Computed values

MACE-MPA-0+D3(BJ) (machine-learned potential) run on LuLaSe3 (space group Pnma) finished: softest optical mode frequency at q = 0 (negative if unstable) = 28.75 1/cm
PBEsol run on Cd3AsCl3 (space group Pm) finished: softest optical mode frequency at q = 0 (negative if unstable) = 31.94 1/cm
PET-OMAD-S (machine-learned potential) run on Ga6AlN3Sb4 (space group Imm2) finished: softest optical mode frequency at q = 0 (negative if unstable) = 16.41 1/cm
r²SCAN+D3(BJ) run on C10Br8 (space group P2_1/c) finished: softest optical mode frequency at q = 0 (negative if unstable) = 17.60 1/cm
LDA run on Li2CN2 (space group I4/mmm), -0.5% isotropic strain within the (001) plane finished: softest optical mode frequency at q = 0 (negative if unstable) = 294.6 1/cm, ⟨ε∞⟩ = 2.844, zero-frequency electronic refractive index (directional average) = 1.687, signed birefringence (nε − nω) = 0.464
PET-OMAD-S (machine-learned potential) run on Cu2BaSi (space group P6_3/mmc) finished: softest optical mode frequency at q = 0 (negative if unstable) = 32.08 1/cm
PBEsol run on TlLiKP (space group R3m) finished: softest optical mode frequency at q = 0 (negative if unstable) = 75.83 1/cm
MACE-MPA-0 (machine-learned potential) run on CsRb2TcO4 (space group I-42m) finished: softest optical mode frequency at q = 0 (negative if unstable) = 39.04 1/cm
PBEsol run on HfBa2O4 (space group I4/mmm), -1% isotropic strain within the (110) plane finished: softest optical mode frequency at q = 0 (negative if unstable) = 82.68 1/cm, ⟨ε∞⟩ = 4.461, zero-frequency electronic refractive index (directional average) = 2.112
HSE06+D3(BJ) run on C16H30Si2 (space group P-1) finished: softest optical mode frequency at q = 0 (negative if unstable) = 42.19 1/cm
PET-OMAD-S (machine-learned potential) run on NiHf3P (space group Cmcm) finished: softest optical mode frequency at q = 0 (negative if unstable) = 54.29 1/cm
SevenNet-l3i5+D3(BJ) (machine-learned potential) run on Au2Bi2O2SSe (space group P4mm) finished: softest optical mode frequency at q = 0 (negative if unstable) = -113.8 1/cm